DFT results

the aqueous equilibrium [WO2(H3SiO4)(OH)(H2O)2] + H4SiO4 ⇌ [WO2(H3SiO4)2(H2O)2] + H2O, ligand, in any protonation state: silicate; ωB97M-V/SMD//B3LYP-D4 with no outer waters (remark: not checked against measurements, and ωB97M-V/SMD's mean absolute error on binding constants is 8.1 log units); common logarithm of the reaction equilibrium constant at 25 °C 0.3; standard free energy of reaction (ΔG°_r, 25 °C) -1.8 kJ/mol
cubic Si (Fd-3m), nickel interstitial at the 30° Shockley partial, Burgers vector 1/6⟨112⟩, line along ⟨110⟩, glide plane (111), core structure: glide set, with its core atoms paired along the line, one defect per 15.4 Å of line; HSE06 on r2SCAN geometries (remark: the same calculation in r2SCAN missed its lab check); defect–dislocation interaction energy, attraction counted as positive, Fermi energy 0.16 eV above the valence band edge 0.61 eV; defect–dislocation interaction energy, attraction counted as positive, Fermi energy 1.11 eV above the valence band edge 0.61 eV
non-crystalline In2O3, O atom (bonded to 4 In; 2.63 Å from the defect) at interstitial H (charge -1; as a hydroxyl; nearest metals In at 2.6 Å, In at 2.7 Å, In at 2.8 Å, In at 2.9 Å and In at 3.0 Å); r2SCAN (remark: not checked against measurements; a learned potential made the glass; metals trap two of the electrons, and in HSE06 such forms are almost never as stable as charge +1; includes a lasting rearrangement of the glass; without the cell's charged background, about 0.2 eV higher per unit of positive charge; with the core hole its sign may differ); initial-state O 1s core-level binding energy shift relative to the O average in the defect-free film -0.29 eV; defect-induced initial-state shift in the O 1s binding energy of the same atom -0.23 eV
amorphous SiBCN network in which 8% of the atoms are hydrogen (simulation cell Si28B24N54C8H10), reaction B-C + NH3 → B-NH2 + H-C of one molecule with one B-C bond, at one 1.72 Å B–C bond selected for a low transition-state energy, attacked B coordinated by 1 N and 2 C, leaving C by 4 B at 87°, 109° and 119° to that bond; rev-vdW-DF2 on r2SCAN+rVV10 geometries (remark: not checked against measurements; the glass is a bond-switching model; this glass's gap and easiest reactions may be those of defects); energy of the pre-reaction complex relative to the gas-phase molecule and the bare glass -1.21 eV
monoclinic InGaZnO4 (P2/m), defect pair of an oxygen interstitial and a magnesium dopant on a zinc site (O_i–Mg_Zn), cation-ordered structure, lowest-energy configuration for each charge state; HSE06 (remark: the pair may not be bound; not checked against measurements); charge-state transition level (0/+) referenced to the VBM 0.86 eV; pressure coefficient of the (+1/0) charge transition level with respect to the valence band edge -17 meV/GPa; pressure coefficient of EC − ε(+1/0) 40 meV/GPa
amorphous In-Ga-Zn oxide (In:Ga:Zn = 3:1:1), In atom (neighbours O at 2.05, 2.10, 2.15, 2.22 and 2.22 Å; nearest metal Ga at 3.15 Å; 4.66 Å from the defect) at an O vacancy (charge +1; the missing O was bonded to 4 In; nearest metals In at 2.1 Å, In at 2.2 Å, In at 2.5 Å, In at 2.6 Å and In at 3.6 Å); HSE06 on r2SCAN geometries (remark: a learned potential made the glass; the structure isn't a minimum in HSE06; this form is never the stable one in HSE06); Ns↑ − Ns↓ in the atom's PAW sphere 0.005 electrons; p-projected spin density integrated over the atomic PAW sphere 0.005 electrons; net spin of d character in the atom's projector augmented-wave sphere 0.001 electrons
β-Si3N4, defect pair of a silicon antisite on the nitrogen site and an oxygen dopant on a nitrogen site (Si_N–O_N), minimum-energy configuration at every charge state; DD-r2SCAN (remark: the supercell may bias an open shell's anisotropy; not checked against measurements); slope of defect formation energy vs. (001) biaxial tensile strain, charge state -1, Fermi level at VBM -180 meV/%; strain sensitivity of the defect formation energy under [100] uniaxial tensile stress, signed minimum over orientations (q = -1, Fermi level at VBM) -124 meV/%; max. dE_f/dε over orientations (uniaxial stress ∥ [100], tensile ε > 0, q = -1, EF = E_VBM) 36 meV/%
dissociation of gaseous NbI3⁺ into NbI2 and I⁺; ωB97M-V//ωB97X-D3(BJ) (remark: not checked against measurements; includes a large, rough spin-orbit shift); dissociation energy at 0 K 5.49 eV
amorphous WO3 with 4.1 OH/nm² (model of the native oxide on W), bis(cyclopentadienyl)ruthenium adsorbed, in-plane cell area 1.46 nm²; optB88-vdW//r2SCAN+rVV10 (remark: not checked against measurements; one patch of a glass that a learned potential made); energy change on adsorption of the intact molecule (negative if bound) -1.13 eV
α-cristobalite SiO2(101) with 4.9 single Si-OH groups per nm², reaction O-BCl2* + NH3 → O-BCl(NH2)* + HCl (co-reactant's ligand exchange; following O-H* + BCl3 → O-BCl2* + HCl; the grafted B is bonded to one O of the surface), in-plane supercell area 1.63 nm²; rev-vdW-DF2//r2SCAN+rVV10 (remark: r2SCAN+rVV10 missed its lab check on barriers; other bonds change too); maximum uphill energy along the full pathway through desorption, from any state to any later one 1.09 eV
Al substituting for Cu at the metastable form of the coincidence interface of Al-terminated θ-CuAl2(001) with Ta-terminated WC-type TaN(0001), single antisite per 1.08 nm², domain-matched 3:15 in surface cells, rotated 15°, residual strain of 0.1% and -3.7% in the TaN; RPBE (remark: the same calculation in r2SCAN missed its lab check; an idealized interface, with no sites tried inside the TaN; the clean interface may be only metastable; the fracture surfaces are metastable; a lower, rearranged form on a fracture surface isn't counted; the conductor would break within itself first); Rice–Wang ΔW per antisite atom segregated to the TaN fracture surface (negative if embrittling) -0.13 eV
Mo(110)-(2×1) with 0.5 ML of O in threefold hollow sites, Cl atom (bonded to Hf, and to 2 Mo of the surface) of intact adsorbed HfCl4, coverage 0.89 × 10¹⁴ cm⁻²; PBEsol ΔSCF on r2SCAN+rVV10 geometries (remark: its lab check passed, but had no case like this; at best metastable, as a reacted form is lower); Cl 2p3/2 XPS peak position on a Fermi-referenced binding-energy scale calibrated with one measured line 198.96 eV